{"compound": "a-InGaZnO4 (cooling rate 270 K/ps)", "system": "O atom (bonded to 2 In and 2 Zn; to 2 In and 1 Zn without the defect; 3.08 Å from the defect) at interstitial H (charge +1; as a hydroxyl; nearest metals Zn at 2.4 Å, Zn at 2.6 Å, In at 2.7 Å, Ga at 3.0 Å and In at 3.0 Å)", "method": "DFT (r2SCAN)", "remark": "such values missed their lab check; a learned potential made the glass; includes a lasting rearrangement of the glass", "¹⁷O quadrupolar coupling constant C_Q [MHz]": 4.04, "quadrupolar asymmetry parameter η_Q": 0.61}